DFT results

## Na5AgGe2S7 (C2/c)
r²SCAN results
energy above hull: 0.0 meV/atom
cohesive energy: 3.41 eV/atom
density: 2.92 g/cm³
observed: Na5AgGe2S7 (monoclinic): density 2.912 g/cm³ (calculated from lattice parameters)